First-principles data

Ge3N8Zr3 [R3, no. 146] by HSE06@PBE → calculated bandgap 2.23 eV
In2Ga3AlAs6 [P3m1], +0.5% biaxial strain in the (0001) plane by PBE (remark: doubtful: so small a gap may close between the k-points) → calculated bandgap 0.05 eV